Calculated properties

Al0.63Si0.24Y0.13O0.793N0.551 glass | r²SCAN+rVV10 (remark: a learned potential made the glass) | gravimetric density 3.434 g/cm3 | E-modulus 172 GPa | average cation CN 4.56 | average bond length 1.922 angstrom | energy of formation ΔEf -2.43 eV atom⁻¹
62ZnO–21SnO2–17SiO2 glass (mol%) | r²SCAN+rVV10 (remark: a learned potential made the glass) | gravimetric density 5.303 g/cm3 | E-modulus 97.9 GPa | average cation CN 4.58 | average bond length 1.959 angstrom | energy of formation ΔEf -1.91 eV atom⁻¹